Simulation summary

2H-CuInO2(10-10) slab [No. 194], against: TiO2 | band alignment (HSE06, as a correction to r2SCAN+rVV10) | HSE06 conduction band offset at the most stable surface relative to rutile TiO2: 0.79 eV | HSE06 hole injection barrier from rutile TiO2: -2.45 eV | limiting carrier injection barrier from rutile TiO2 (HSE06): -2.45 eV